r2SCAN+rVV10 run on (130)-oriented Ag1 Ba1 Nd1 Te3 surface in Cmcm, #63 (remark: 4f levels left out) finished: valence band maximum below the vacuum level = 4.46 eV
r2SCAN+rVV10 run on (01-12)-oriented ordered Hg0.5Cd0.5O surface in R-3m, #166 finished: valence band maximum below the vacuum level = 5.35 eV
DFT (r2SCAN) run on BeSnP2 in I-42d, (100) surface finished: valence band maximum below the vacuum level = 5.50 eV
r2SCAN+rVV10 run on (111)-oriented full-Heusler Ba2HgSn surface finished: valence band maximum below the vacuum level = 2.40 eV
DFT (r2SCAN) run on (0001)-oriented Cs1 K1 Na1 Sb1 surface in P-3m1, #164 finished: valence band maximum below the vacuum level = 1.59 eV
r2SCAN+rVV10 run on (001)-oriented C2 Cu1 N2 S2 surface in P-1, #2 finished: valence band maximum below the vacuum level = 6.30 eV
DFT (r2SCAN) run on (101)-oriented Cu1 Ga1 S3 Zn1 surface in P21, #4 finished: valence band maximum below the vacuum level = 5.38 eV
DFT (r2SCAN) run on Rb2B4O7 in P-1, (100) surface finished: valence band maximum below the vacuum level = 4.44 eV